DFT results

r2SCAN gives the MgCu2Zn4 (0001) surface (space group R-3m) (thickness t = 12.4 Å) a density of states within about 0.2 eV of the Fermi level of 0.291 states/eV per atom.
PBEsol+U gives Cr substituting for Sn in rutile SnO2 (space group P42/mnm) (1 in 8) a net spin moment of the cell of 2 μB and a largest spin moment on one atom of 2.217 μB.
LDA predicts that the ZrAu2 (100) surface (space group I4/mmm) (thickness t = 5.3 Å) (remark: doubtful) has a density of states within about 0.2 eV of the Fermi level of 0.802 states/eV per atom.
HSE06 gives a Zr substitutional on Hf (Zr_{Hf}) (3-fold site) in Hf5Co2Sb (space group Fmmm) (site fraction 1/20) a density of states within about 0.4 eV of the Fermi level of 0.675 states/eV per atom.
r2SCAN predicts that a neutral missing In atom (V_{In}) (next to 3 Bi and 9 In) in In5Bi (space group R32) (supercell of 24 atoms, under indium-rich conditions) (remark: doubtful: it includes the strain energy of another functional's geometry) has a formation energy of 0.1 eV.
PBEsol+D3(BJ) predicts that Ba4CuAu2 (space group C2/m) has a computed band gap of 0.0 eV.
SevenNet-0 (machine-learned potential) gives As substituting for N (site 2 of 2) in Hf8CN4 (space group R-3m) (1 in 8) a substitution energy of 4.4 eV.
LDA predicts that a P substitutional on S (P_{S}) (site 3 of 3) in TaW2S5Se (space group Cm) (doped with 20% phosphorus) has a density of states within about 0.4 eV of the Fermi level of 0.528 states/eV per atom.
HSE06 gives a neutral missing O atom (V_{O}) (site 3 of 4) in α-copper(II) pyroarsenate (44-atom supercell) (remark: not the ground state) a largest shift of a host atom of 0.306 Å.
HSE06 predicts that the Zr3Co2PtAl3 (10-10) surface (space group P-62m) (thickness t = 18.0 Å) (remark: doubtful: it includes the strain energy of another functional's geometry) has a surface energy of 2.2 J/m2.
HSE12s gives ZrTaAlC (space group P6_3mc) a bulk modulus of 173 GPa.
PET-OMAD-S (machine-learned potential) gives TiMo2S6 (space group Cm) (remark: doubtful: it includes the strain energy of another functional's geometry) a formation energy of -1.0 eV/atom.